Calculated properties

| formula | symmetry | case | functional | surface energy σ [J m⁻²] |
|---|---|---|---|---|
| Nb5C4H | I4/m | (130) surface | r²SCAN | 1.81 |